Simulation summary

| Compound | Space group | Case | Functional | Remark | Result |
|---|---|---|---|---|---|
| CoPdNi₅(11-20) slab | R3m, #160 | 3.8-Å-thick slab | PBEsol+DMFT | - | highest long-lived on-site d-electron moment in the paramagnetic (PM) phase 1.626 μB; max. instantaneous d moment 1.898 μB; ratio of the quasiparticle effective mass to the band mass 3.991 |
| Ti₂Ru₆C | Fm-3m, #225 | - | PBEsol+DMFT | - | highest long-lived on-site d-electron moment in the paramagnetic (PM) phase 0.096 μB; max. instantaneous d moment 1.563 μB; ratio of the quasiparticle effective mass to the band mass 1.163 |
| Hf2Zr2VN5 | R-3m | S substituting for N (next to 3 Hf and 3 Zr), 1 in 20 | PBEsol+DMFT | - | highest long-lived on-site d-electron moment in the paramagnetic (PM) phase 2.161 μB; max. instantaneous d moment 2.542 μB |
| MnFe₃PtNi₃ | Cm, #8 | - | PBEsol+DMFT | not the ground state | highest long-lived on-site d-electron moment in the paramagnetic (PM) phase 3.079 μB; max. instantaneous d moment 3.365 μB |
| Fe₅Al₂ | R-3m, #166 | - | PBEsol+DMFT | - | highest long-lived on-site d-electron moment in the paramagnetic (PM) phase 2.281 μB; max. instantaneous d moment 2.588 μB |
| Fe₅PtPd₃Ni | P4mm, #99 | - | PBEsol+DMFT | - | highest long-lived on-site d-electron moment in the paramagnetic (PM) phase 2.762 μB; max. instantaneous d moment 2.910 μB |
| SrMn₂F₆ | P-31m, #162 | - | PBEsol+DMFT | - | highest long-lived on-site d-electron moment in the paramagnetic (PM) phase 4.919 μB; max. instantaneous d moment 4.927 μB |
| AgAlO2 | P63/mmc | Nb substituting for Ag, 1 in 8 | PBEsol+DMFT | - | highest long-lived on-site d-electron moment in the paramagnetic (PM) phase 1.448 μB; max. instantaneous d moment 1.917 μB |
| L12 MnPt₃ | Pm-3m, #221 | Mg at the Mn position, 1 of 8 replaced | PBEsol+DMFT | - | highest long-lived on-site d-electron moment in the paramagnetic (PM) phase 3.895 μB; max. instantaneous d moment 4.009 μB |
| MnGaSn | - | (001)-oriented slab, ~12 Å thick | PBEsol+DMFT | - | highest long-lived on-site d-electron moment in the paramagnetic (PM) phase 2.587 μB; max. instantaneous d moment 3.013 μB |
| Hf₃Cr₂C₂N₃ | R3m, #160 | P at the N position (site 1 of 3), 1 of 12 replaced | PBEsol+DMFT | - | highest long-lived on-site d-electron moment in the paramagnetic (PM) phase 2.127 μB; max. instantaneous d moment 2.652 μB |
| CsRhSe₂ | P-3m1, #164 | neutral Rh self-interstitial, 36-atom simulation cell | PBEsol+DMFT | - | highest long-lived on-site d-electron moment in the paramagnetic (PM) phase 0.329 μB; max. instantaneous d moment 1.193 μB |